Calculated properties

SnGeO₄ (Cmmm, no. 65); r2SCAN+rVV10; volume per atom: 11 A^3/atom
Ti₂NbCN₂ (Immm, no. 71); DFT (PBEsol); volume per atom: 10 A^3/atom
ZrWN₂O₂ (C2/m, no. 12); DFT (PBEsol); volume per atom: 14 A^3/atom
La2Ru6Si3Ge (P-6m2); PET-OMAD-S (machine-learned potential); volume per atom: 17 A^3/atom